Relaxed structures from a DFT study of Pd on Ta's site at the 1/2⟨111⟩ screw dislocation in Ta (Im-3m)

They can include metastable forms and reference structures, such as a clean host or a free molecule. Learned potentials proposed many of the starting structures, and made any amorphous part.

The defect in the dipole's cell (PdTa404), relaxed in PBEsol with the first 222 atoms held:
405
Lattice="20.1175 -20.9409 1.3583 20.1175 20.9409 -1.3583 0 0 8.5265" pbc="T T T"
Ta 20.804 17.443 -1.094
Ta 27.516 10.471 -0.531
Ta 15.443 8.143 -0.408
Ta 23.479 8.151 -0.363
Ta 15.443 12.799 -0.393
Ta 23.48 12.792 -0.355
Ta 19.458 5.823 -0.274
Ta 19.456 10.471 -0.34
Ta 23.482 3.508 -0.218
Ta 19.46 15.12 -0.248
Ta 19.476 1.164 -0.065
Ta 19.476 19.778 -0.01
Ta 10.098 3.543 0.249
Ta 4.705 -1.177 0.336
Ta 30.21 1.193 0.26
Ta 30.211 5.833 0.265
Ta 36.921 -1.159 0.41
Ta 11.452 -3.509 0.509
Ta 14.115 5.815 0.529
Ta 26.17 8.152 0.489
Ta 14.104 10.471 0.475
Ta 26.17 12.791 0.496
Ta 26.166 3.521 0.641
Ta 18.118 8.146 0.607
Ta 22.138 10.472 0.596
Ta 18.118 12.797 0.62
Ta 8.746 1.156 0.714
Ta 32.955 1.214 0.72
Ta 22.137 5.828 0.661
Ta 22.138 15.115 0.682
Ta 31.557 -5.825 0.795
Ta 18.129 3.491 0.756
Ta 18.13 17.451 0.797
Ta 7.401 -5.836 0.891
Ta 14.124 1.143 0.868
Ta 22.152 1.173 0.875
Ta 3.366 -3.504 1.169
Ta 35.57 -3.484 1.158
Ta 7.351 -1.213 1.179
Ta 31.56 -1.156 1.185
Ta 28.863 8.154 1.301
Ta 28.854 3.51 1.389
Ta 12.771 8.145 1.365
Ta 12.771 12.797 1.38
Ta 12.771 3.489 1.484
Ta 24.823 5.833 1.543
Ta 16.779 10.472 1.513
Ta 24.824 10.471 1.48
Ta 10.095 -5.832 1.634
Ta 30.208 -3.543 1.65
Ta 10.096 -1.192 1.639
Ta 16.785 5.818 1.579
Ta 20.797 8.15 1.568
Ta 20.796 12.794 1.581
Ta 16.786 15.125 1.607
Ta 24.825 15.109 1.56
Ta 20.803 3.499 1.711
Ta 20.804 17.443 1.748
Ta 16.803 1.158 1.829
Ta 24.821 1.179 1.782
Ta 34.231 -5.815 1.916
Ta 6.049 -3.521 2.023
Ta 31.567 3.509 1.977
Ta 12.84 -1.213 2.105
Ta 28.862 -1.151 2.151
Ta 11.442 5.825 2.249
Ta 2.035 -1.172 2.281
Ta 34.24 -1.143 2.297
Ta 27.516 10.471 2.311
Ta 27.517 5.838 2.362
Ta 15.443 8.143 2.435
Ta 15.443 12.799 2.449
Ta 23.479 8.151 2.48
Ta 19.456 10.471 2.502
Ta 23.48 12.792 2.488
Ta 11.444 1.152 2.59
Ta 27.466 1.213 2.636
Ta 15.453 3.483 2.594
Ta 23.482 3.508 2.624
Ta 19.458 5.823 2.568
Ta 19.46 15.12 2.594
Ta 8.746 -8.153 2.663
Ta 8.739 -3.509 2.764
Ta 19.476 1.164 2.777
Ta 19.476 19.778 2.833
Ta 32.885 -3.49 2.888
Ta 30.21 1.193 3.102
Ta 10.098 3.543 3.091
Ta 30.211 5.833 3.107
Ta 4.705 -1.177 3.178
Ta 36.921 -1.159 3.252
Ta 26.17 8.152 3.331
Ta 14.104 10.471 3.317
Ta 26.17 12.791 3.339
Ta 11.452 -3.509 3.352
Ta 14.115 5.815 3.371
Ta 18.118 8.146 3.449
Ta 22.138 10.472 3.438
Ta 26.166 3.521 3.483
Ta 22.137 5.828 3.503
Ta 18.118 12.796 3.462
Ta 22.138 15.115 3.524
Ta 31.557 -5.825 3.637
Ta 8.746 1.156 3.556
Ta 32.955 1.214 3.562
Ta 18.129 3.491 3.598
Ta 18.13 17.451 3.639
Ta 7.401 -5.836 3.733
Ta 14.124 1.143 3.71
Ta 22.152 1.173 3.717
Ta 3.366 -3.504 4.011
Ta 35.569 -3.484 4
Ta 7.351 -1.213 4.021
Ta 31.56 -1.156 4.027
Ta 28.863 8.154 4.143
Ta 28.854 3.51 4.232
Ta 12.771 8.145 4.207
Ta 12.771 12.797 4.222
Ta 12.771 3.489 4.326
Ta 24.824 10.471 4.322
Ta 16.785 5.818 4.422
Ta 24.823 5.833 4.386
Ta 20.797 8.15 4.41
Ta 16.779 10.472 4.355
Ta 20.796 12.794 4.423
Ta 16.786 15.125 4.449
Ta 24.825 15.109 4.402
Ta 10.095 -5.832 4.476
Ta 30.208 -3.543 4.492
Ta 10.096 -1.192 4.481
Ta 24.821 1.179 4.624
Ta 20.803 3.499 4.553
Ta 20.804 17.443 4.59
Ta 16.803 1.158 4.671
Ta 34.231 -5.815 4.759
Ta 31.567 3.509 4.819
Ta 6.049 -3.521 4.865
Ta 12.84 -1.213 4.947
Ta 28.862 -1.152 4.993
Ta 2.035 -1.172 5.123
Ta 34.24 -1.143 5.139
Ta 11.441 5.825 5.091
Ta 27.517 5.837 5.204
Ta 27.516 10.471 5.153
Ta 15.443 8.143 5.277
Ta 23.479 8.151 5.322
Ta 19.456 10.471 5.344
Ta 15.443 12.799 5.292
Ta 23.48 12.792 5.33
Ta 11.444 1.152 5.432
Ta 15.453 3.483 5.436
Ta 19.458 5.823 5.41
Ta 19.46 15.12 5.436
Ta 8.746 -8.153 5.505
Ta 27.466 1.213 5.478
Ta 23.482 3.508 5.466
Ta 8.739 -3.509 5.606
Ta 19.476 1.164 5.619
Ta 32.885 -3.489 5.73
Ta 19.476 19.778 5.675
Ta 30.21 1.193 5.944
Ta 10.098 3.543 5.934
Ta 30.211 5.833 5.949
Ta 4.705 -1.177 6.02
Ta 36.921 -1.159 6.094
Ta 11.452 -3.509 6.194
Ta 14.115 5.815 6.213
Ta 26.17 8.152 6.173
Ta 14.104 10.471 6.159
Ta 26.17 12.791 6.181
Ta 26.166 3.521 6.325
Ta 22.137 5.828 6.345
Ta 18.118 8.146 6.291
Ta 22.138 10.472 6.28
Ta 18.118 12.796 6.304
Ta 8.746 1.156 6.398
Ta 32.955 1.214 6.405
Ta 18.129 3.491 6.441
Ta 22.138 15.115 6.365
Ta 31.557 -5.825 6.479
Ta 18.13 17.451 6.481
Ta 7.401 -5.836 6.575
Ta 14.124 1.143 6.553
Ta 22.152 1.173 6.559
Ta 35.569 -3.484 6.842
Ta 3.366 -3.504 6.854
Ta 7.351 -1.213 6.863
Ta 31.56 -1.156 6.869
Ta 12.771 8.145 7.049
Ta 28.863 8.154 6.985
Ta 28.854 3.51 7.073
Ta 12.771 12.797 7.063
Ta 12.771 3.489 7.168
Ta 24.823 5.833 7.227
Ta 16.779 10.472 7.197
Ta 24.824 10.471 7.163
Ta 24.825 15.109 7.244
Ta 10.095 -5.832 7.318
Ta 30.208 -3.543 7.334
Ta 10.096 -1.192 7.323
Ta 16.785 5.818 7.263
Ta 20.797 8.15 7.252
Ta 20.796 12.794 7.264
Ta 16.786 15.125 7.291
Ta 20.803 3.499 7.395
Ta 16.803 1.158 7.513
Ta 24.821 1.179 7.466
Ta 34.231 -5.815 7.6
Ta 6.049 -3.521 7.707
Ta 31.567 3.509 7.661
Ta 12.839 -1.213 7.789
Ta 28.862 -1.152 7.835
Ta 11.442 5.825 7.933
Ta 2.035 -1.172 7.965
Ta 34.24 -1.143 7.981
Ta 27.517 5.838 8.046
Ta 8.746 -8.153 8.347
Ta 11.444 1.152 8.274
Ta 27.466 1.213 8.32
Ta 15.453 3.483 8.277
Ta 8.739 -3.509 8.448
Ta 32.885 -3.489 8.572
Ta 11.429 10.471 -0.602
Ta 34.257 3.522 -0.125
Ta 6.072 5.82 -0.015
Ta 15.485 -1.18 0.116
Ta 10.094 8.146 0.263
Ta 27.535 -3.489 0.415
Ta 27.528 -8.146 0.532
Ta 11.443 -8.153 0.599
Ta 4.734 3.49 0.744
Ta 18.155 -1.172 1.024
Ta 26.181 -1.143 1.031
Ta 32.907 5.838 1.008
Ta 22.175 -3.496 1.145
Ta 8.747 5.826 1.104
Ta 18.164 -15.117 1.21
Ta 18.166 -5.824 1.231
Ta 22.18 -12.782 1.282
Ta 18.182 -10.471 1.305
Ta 22.181 -8.158 1.295
Ta 14.141 -3.521 1.258
Ta 14.139 -12.789 1.404
Ta 26.204 -10.47 1.415
Ta 14.14 -8.152 1.411
Ta 26.188 -5.819 1.372
Ta 3.385 1.161 1.49
Ta 10.095 -10.47 1.63
Ta 30.211 -8.145 1.636
Ta 35.602 1.18 1.563
Ta 20.83 -19.774 1.909
Ta 7.42 3.491 1.854
Ta 20.83 -1.167 1.965
Ta 16.823 -17.434 2.085
Ta 16.825 -3.509 2.115
Ta 24.851 -3.487 2.149
Ta 31.561 8.155 2.079
Ta 20.846 -15.106 2.151
Ta 20.848 -10.47 2.236
Ta 20.848 -5.835 2.178
Ta 11.428 10.471 2.24
Ta 16.835 -12.782 2.257
Ta 24.851 -12.791 2.296
Ta 16.837 -8.16 2.265
Ta 24.851 -8.149 2.311
Ta 12.795 -10.47 2.43
Ta 12.791 -5.838 2.379
Ta 6.065 1.145 2.444
Ta 28.873 -10.47 2.497
Ta 28.862 -5.826 2.492
Ta 38.273 1.174 2.46
Ta 34.258 3.524 2.718
Ta 6.073 5.819 2.827
Ta 23.502 -1.158 2.912
Ta 19.502 -17.435 2.993
Ta 19.503 -3.505 3.029
Ta 15.486 -1.181 2.959
Ta 23.517 -15.118 3.139
Ta 10.092 8.146 3.105
Ta 15.486 -15.104 3.18
Ta 19.504 -12.799 3.152
Ta 23.529 -10.47 3.223
Ta 19.505 -8.144 3.165
Ta 15.487 -5.836 3.197
Ta 23.518 -5.822 3.165
Ta 15.488 -10.47 3.264
Ta 27.534 -3.489 3.258
Ta 27.531 -12.794 3.361
Ta 11.444 -8.154 3.441
Ta 27.53 -8.147 3.376
Ta 4.734 3.49 3.588
Ta 32.907 5.838 3.85
Ta 22.173 -17.444 3.947
Ta 18.156 -1.174 3.866
Ta 26.181 -1.143 3.872
Ta 8.747 5.827 3.946
Ta 22.174 -3.495 3.987
Ta 18.174 -15.101 4.062
Ta 22.189 -12.798 4.116
Ta 18.167 -10.471 4.143
Ta 22.189 -8.142 4.128
Ta 18.175 -5.841 4.082
Ta 14.142 -3.522 4.1
Ta 14.14 -12.789 4.245
Ta 26.189 -5.817 4.213
Ta 26.187 -10.471 4.265
Ta 14.14 -8.152 4.253
Ta 3.384 1.162 4.331
Ta 35.601 1.179 4.405
Ta 10.095 -10.47 4.471
Ta 30.209 -8.146 4.478
Ta 7.42 3.493 4.695
Ta 20.83 -19.774 4.751
Ta 20.83 -1.167 4.807
Ta 16.825 -17.432 4.927
Ta 31.562 8.154 4.92
Ta 20.846 -15.101 4.99
Ta 20.847 -5.84 5.017
Ta 16.827 -3.511 4.956
Ta 24.851 -3.488 4.994
Ta 16.841 -12.781 5.096
Ta 24.849 -12.791 5.134
Pd 20.853 -10.471 5.083
Ta 16.842 -8.16 5.104
Ta 24.848 -8.151 5.149
Ta 11.429 10.471 5.083
Ta 12.791 -5.838 5.221
Ta 12.794 -10.47 5.275
Ta 28.869 -10.47 5.337
Ta 28.862 -5.827 5.335
Ta 6.065 1.145 5.287
Ta 38.271 1.174 5.301
Ta 34.259 3.522 5.559
Ta 6.07 5.818 5.668
Ta 19.503 -17.438 5.835
Ta 15.485 -1.18 5.802
Ta 23.501 -1.16 5.754
Ta 19.504 -3.503 5.872
Ta 10.093 8.146 5.946
Ta 15.484 -15.104 6.021
Ta 23.513 -15.111 5.978
Ta 19.509 -12.794 6.006
Ta 19.508 -8.15 6.02
Ta 15.485 -5.837 6.038
Ta 23.513 -5.83 6.005
Ta 15.496 -10.47 6.102
Ta 23.531 -10.472 6.078
Ta 27.534 -3.491 6.099
Ta 27.53 -12.797 6.202
Ta 27.53 -8.145 6.217
Ta 11.445 -8.153 6.283
Ta 4.736 3.487 6.428
Ta 18.154 -1.174 6.707
Ta 26.181 -1.144 6.716
Ta 32.907 5.838 6.691
Ta 22.175 -17.445 6.788
Ta 22.175 -3.495 6.828
Ta 8.747 5.828 6.789
Ta 18.171 -15.109 6.9
Ta 18.172 -5.833 6.92
Ta 14.142 -3.52 6.941
Ta 22.19 -12.8 6.971
Ta 18.161 -10.472 6.996
Ta 22.191 -8.141 6.983
Ta 14.141 -12.787 7.087
Ta 26.196 -10.47 7.105
Ta 14.14 -8.153 7.095
Ta 26.187 -5.818 7.055
Ta 3.384 1.16 7.173
Ta 35.602 1.179 7.246
Ta 10.097 -10.47 7.313
Ta 30.21 -8.146 7.319
Ta 7.421 3.491 7.538
Ta 20.829 -19.774 7.593
Ta 20.829 -1.166 7.649
Ta 16.825 -17.432 7.772
Ta 20.844 -15.104 7.829
Ta 16.826 -3.512 7.801
Ta 24.852 -3.484 7.834
Ta 31.56 8.154 7.763
Ta 16.837 -12.786 7.934
Ta 20.847 -10.471 7.928
Ta 16.839 -8.156 7.942
Ta 20.845 -5.837 7.855
Ta 24.852 -12.792 7.972
Ta 24.851 -8.15 7.987
Ta 12.791 -10.47 8.117
Ta 12.791 -5.838 8.063
Ta 6.065 1.144 8.129
Ta 38.272 1.173 8.144
Ta 28.87 -10.47 8.181
Ta 28.862 -5.827 8.177
Ta 23.502 -1.158 8.596
Ta 19.503 -17.438 8.677
Ta 19.505 -3.503 8.713
Ta 23.521 -15.126 8.828
Ta 19.516 -12.779 8.843
Ta 15.484 -15.104 8.864
Ta 23.512 -10.471 8.912
Ta 19.516 -8.163 8.856
Ta 15.485 -5.837 8.881
Ta 23.522 -5.815 8.855
Ta 27.528 -12.795 9.044
Ta 15.476 -10.471 8.954
Ta 22.173 -17.444 9.631
